[revPBE] CoSi2 (cobalt silicide), (111) slab, ~12 Å thick: average DOS within approximately ±0.2 eV of the Fermi level = 0.533 states/eV per atom
[SCAN] rock-salt MgSe(001) surface, 13.6-Å-thick slab (remark: doubtful: it includes the strain energy of another functional's geometry): surface formation energy = 0.41 J/m2
[HSE06@PBE] hexagonal MgTe (magnesium telluride) (P63mc), (10-10) surface, 11.8-Å-thick slab: ionisation energy = 6.15 eV
[HSE06@PBE] tetragonal NaBiF2Cl2 (P4mm), Br_{Cl} center (next to 4 Bi, 4 Cl, 4 F and 1 Na), 1 out of 8: theoretical max. energy gap near E_F = 3.817 eV, theoretical occupied-unoccupied gap = 3.817 eV
[MACE-MPA-0 (machine-learned potential)] HfTi2N3 (I4/mmm), (110) surface, 6.5 Å film: surface formation energy = 1.39 J/m2
[r²SCAN] Ag4WO4 (I4/mmm), (001) surface, 9.7 Å film: ionisation energy = 5.42 eV
[PBEsol] Ti-Co compound TiCo3, (111) slab, ~8 Å thick, outermost Co replaced by Al: workfunction = 4.10 eV
[PBEsol] monoclinic VSeO4 (P21/c), Cl_{O} center (next to 1 Se and 1 V), x_Cl = 3.12%: a = 3.794 angstrom, unit-cell edge length b = 9.921 angstrom, c lattice constant = 8.144 angstrom, mean dopant-site bond length (CN = 2) = 2.357 angstrom, lattice volume change on a per-atom basis = -0.010 %
[LDA] Au-In compound Au3In, (100) slab, ~7 Å thick: average DOS within approximately ±0.2 eV of the Fermi level = 0.386 states/eV per atom
[PET-OMat-S (machine-learned potential)] tetragonal Ti-Nb-Ru compound TiNbRu2(110) surface (P4/mmm), 4.4-Å-thick slab: surface formation energy = 2.18 J/m2
[MACE-MPA-0+D3(BJ) (machine-learned potential)] orthorhombic Sb2SSeI2 (Pmc21), freestanding sheet, 1 layer thick: cleavage energy = 0.49 J/m2
[PBE] ScP (scandium phosphide), (001) slab, ~11 Å thick, outermost Sc replaced by Y: average DOS within approximately ±0.2 eV of the Fermi level = 0.128 states/eV per atom
[HSE03] orthorhombic ordered K0.5Na0.25Li0.25TaO3 (Amm2): theoretical E_gap = 3.41 eV
[LDA] orthorhombic GeS (Pnma), sheet, 2 layers: hole effective mass m_h* harmonically averaged over directions = 1.405 m0
[PBE] W2MoTe2SSe3, freestanding sheet (remark: doubtful): CBM depth below vacuum = 3.58 eV
[PBE] GeBiSbTe4, freestanding sheet (remark: doubtful): CBM depth below vacuum = 4.87 eV
[LDA] TaNb3C2N2 (Pmm2): average DOS within approximately ±0.4 eV of the Fermi level = 0.539 states/eV per atom
[MACE-MPA-0 (machine-learned potential)] hexagonal Rh-Co compound RhCo (P-6m2): formation energy = 0.05 eV per atom
[PBEsol] monoclinic ordered Pt2Ge0.5Si0.5(010) surface (C2/m), 6.0-Å-thick slab: workfunction = 4.94 eV
[PBE+D3(BJ)] HfSTe (P63mc), sheet, 4 layers (remark: doubtful): average DOS within approximately ±0.2 eV of the Fermi level = 0.295 states/eV per atom
[HSE06@PBE] PbSnO2, sheet: CBM depth below vacuum = 1.98 eV
[PBE] tetragonal K4TaBiSb2O12 (I4/mmm): crystal density = 6.011 g cm⁻³, mean nearest-neighbour distance = 2.177 angstrom, a = 5.772 angstrom, c lattice constant = 16.28 angstrom, average bond length from Ta to its 6 closest atoms = 1.994 angstrom, average bond length from Bi to its 6 closest atoms = 2.108 angstrom
[LDA] monoclinic ordered Zr0.5Ti0.5Si(010) surface (P21/m), 5.5-Å-thick slab (remark: doubtful: it includes the strain energy of another functional's geometry): surface formation energy = 2.18 J/m2
[PBE] TiNbCo4 (F-43m), W substituting for Nb, 1 in 4: energy of substitution = 0.72 eV
[r²SCAN] kesterite-type Cu2ZnGeTe4, Au_{Zn} center, 1 out of 5 (remark: doubtful): energy of substitution = 0.99 eV
[r²SCAN] orthorhombic ordered LaNiGa1.5Al0.5(100) surface (Cmmm), 8.5-Å-thick slab: workfunction = 3.82 eV
[PBEsol] orthorhombic ordered Ge0.5Si0.5O2(110) surface (C2221), 10.0-Å-thick slab: surface formation energy = 0.99 J/m2
[optB88-vdW] tetragonal MoGe2, Pb_{Mo} center, +1% (001) epitaxial strain, dopant fraction 1/9 (remark: doubtful: it includes the strain energy of another functional's geometry): energy of substitution = 4.58 eV
[PBE] GaSc2AlO6 (R3): ΔE_mix vs. R3 GaAl3O6 and R3 GaSc3O6 = 19.61 meV/atom
[LDA] GeO2, (101) slab, ~7 Å thick, outermost O replaced by Se: mean nearest-neighbour distance = 1.969 angstrom, thickness excluding van der Waals radii = 7.829 angstrom, distance from a substituted site to the nearest host atom in the film = 2.340 angstrom
[PBE+D3(BJ)] monoclinic CrBr2 (chromium bromide) (C2/m), freestanding sheet, 1 layer thick (remark: not the ground state): CBM depth below vacuum = 4.30 eV
[PBEsol] hexagonal VNbC2 (vanadium niobium carbide) (P-6m2), (11-20) surface, 5.9-Å-thick slab: workfunction = 3.72 eV